First-principles data

Compound, Space group, Case, Theory, Remark, Result, experiment
HgI2-type zinc chloride, -, "2D sheet, number of layers: 2", HSE06@PBE, -, ionisation energy 8.76 eV, -
Pb2SeSO6, "Pm, No. 6", -, DFT (PBEsol), -, static k value 34.9, -
germanium nitride, "I-43d, No. 220", -, hybrid DFT (HSE06), -, calculated width of the largest electronic gap close to EF 3.388 eV; calculated highest occupied to lowest unoccupied eigenvalue gap 3.388 eV, -
HfPtSi, "Pnma, No. 62", "neutral v_Pt center, pure-element reservoirs, 24-atom supercell", DFT (PBEsol), -, ΔEf 3.14 eV, -
Hf2ZrTiTe8, "P2/m, No. 10", -, DFT (PBE), "doubtful: the average over energy may be far from the value at the Fermi level itself, and can even change the other way", density of states within about 0.4 eV of the Fermi energy 0.352 states/eV per atom, -
Ti3AlC, "Pm-3m, No. 221", -, DFT (r2SCAN), -, density of states within about 0.4 eV of the Fermi energy 0.642 states/eV per atom, -
Hf2TiC3, Cmmm, -, PET-MAD-S 1.6 (machine-learned potential), without LO-TO splitting, top zone-centre optical mode 656 cm⁻¹, -
Ga3SbS4, "I4/mmm, No. 139", "(100) facet, t_film = 13.7 Å", DFT (PBE), -, calculated VBM–CBM gap 0.00 eV, -
Ti6CN5, "C2/m, No. 12", "(010) facet, t_film = 13.6 Å", DFT (PBE), -, density of states within about 0.2 eV of the Fermi energy 0.401 states/eV per atom, -
rutile germanium dioxide, "P42/mnm, No. 136", "(101) facet, t_film = 4.8 Å", TPSS, -, ionisation energy 8.20 eV, -
ordered Cd0.8Hg0.2S, "I-4m2, No. 119", -, DFT (PBE), -, me* 0.09 mₑ, -
Cd2Zn3Se4Te, "Imm2, No. 44", -, DFT (PBE), -, Voigt–Reuss–Hill shear modulus 19.89 GPa; Hill Young's modulus EH 52.54 GPa; ν (Hill average) 0.321; longitudinal sound velocity vl (polycrystalline) 3.773 km s⁻¹; transverse sound velocity vt of the polycrystalline aggregate 1.939 km s⁻¹, -
hcp Re, P63/mmc, "(11-20) surface, 9.6 Å film", DFT (PBE), doubtful: it includes the strain energy of another functional's geometry, surface formation energy 3.23 J m⁻², -
Hf6Te5SeS6, -, sheet, MACE-MPA-0 (machine-learned potential), -, E_form -1.26 eV per atom, -
Lu4S5O, C2, "(100) surface, 9.8 Å film", HSE06+D3(BJ), -, EA 2.66 eV, -
HfPtSe2Te2, -, "neutral v_Pt center in a sheet, pure-element reservoirs, 36-atom supercell", DFT (PBE), doubtful: it includes the strain energy of another functional's geometry, ΔEf 1.88 eV, -
RuIrO4, P-421m, "(100) surface, 8.9 Å film", DFT (PBEsol), -, surface formation energy 2.05 J m⁻², -
ordered BaSi0.5Ge1.5, "Imm2, No. 44", -, PET-MAD-S 1.6 (machine-learned potential), -, Voigt–Reuss–Hill shear modulus 24.96 GPa; Hill Young's modulus EH 62.45 GPa; Γ-point frequency of the computational cell's topmost phonon branch 327.0 cm⁻¹; alloy formation enthalpy from the I41/amd parent compounds BaGe2 and BaSi2 1.265 meV atom⁻¹, -
lithium iodate, "P3, No. 143", "neutral F_i center, pure-element reservoirs, 30-atom supercell", DFT (r2SCAN), -, ΔEf 0.48 eV, -
thortveitite-type Mg2As2O7, C2/m, -, r²SCAN+rVV10, -, calculated minimum direct band gap 4.079 eV, -
CoBi2SnO6, "R3, No. 146", "neutral v_Bi center (site 2 of 2), periodic cell with 30 atoms", DFT (PBEsol), -, total magnetic moment per cell 8 Bohr magnetons; maximum spin magnetic moment on a single atom 2.821 Bohr magnetons, -
TiMoSe4, -, 2D sheet, revPBE, -, density of states within about 0.4 eV of the Fermi energy 0.582 states/eV per atom, -
HfZrSnSe6, -, "neutral v_Hf center in a sheet, periodic cell with 36 atoms", DFT (PBEsol), -, workfunction 6.01 eV, -
cristobalite silica, "P41212, No. 92", "Ge_Si center, 1/8 substitution", DFT (PBE), -, calculated width of the largest electronic gap close to EF 4.962 eV; calculated highest occupied to lowest unoccupied eigenvalue gap 4.962 eV, "undoped SiO2 (amorphous, fused silica): band gap = 9.0 eV (298 K)"
ordered Sn0.2Si0.8C, "P3m1, No. 156", "B_C center (site 3 of 5), 1/20 substitution", DFT (PBEsol), -, lattice parameter a 3.180 Å; unit-cell parameter c 13.14 Å; mean dopant–neighbour distance over the 4 closest atoms 1.959 Å; atomic volume change ΔΩ/Ω0 1.029 %, -
Ga6PAs5, "Cm, No. 8", "(010) facet, t_film = 18.2 Å", DFT (PBE), -, average distance from each atom to its closest neighbor 2.439 Å; vertical distance between the film's topmost and bottommost nuclei 16.66 Å; closest atom–atom distance 2.370 Å, -
CoNi, "R-3m, No. 166", "(10-10) facet, t_film = 3.5 Å", DFT (PBEsol), -, workfunction 4.78 eV, -
o-hafnium oxide, "Pca21, No. 29", "Nb_Hf center, x_Nb = 25%", DFT (PBEsol), -, lattice parameter a 5.186 Å; b lattice parameter 4.981 Å; unit-cell parameter c 5.010 Å; mean dopant–neighbour distance over the 7 closest atoms 2.110 Å; atomic volume change ΔΩ/Ω0 -0.927 %, -
rock-salt zinc oxide, -, -, GW (G₀W₀@PBEsol), -, calculated VBM–CBM gap 2.09 eV, "ZnO (wurtzite, P63mc): band gap = 3.35 eV (300 K, direct)"
theta-tantalum nitride, "P-6m2, No. 187", "O_N center, x_O = 25%", DFT (PBEsol), -, density of states within about 0.4 eV of the Fermi energy 0.334 states/eV per atom, -
AlCu, "C2/m, No. 12", "(001) facet, t_film = 4.3 Å", rVV10, -, density of states within about 0.2 eV of the Fermi energy 0.414 states/eV per atom, -
ordered Ga0.5Al0.5N, "P3m1, No. 156", -, PET-OMat-S (machine-learned potential), -, atomic volume 11.2 Å3/atom, -